| formula | space group | system | method | remark | distance from the Ge defect atom to the nearest Si site of the perfect lattice [Å] |
|---|---|---|---|---|---|
| NiSi2 | Fm-3m | Ge on Si's site near Si on Ni's site | DFT-r2SCAN | the real crystal may never be dilute in its defects | 0.09 |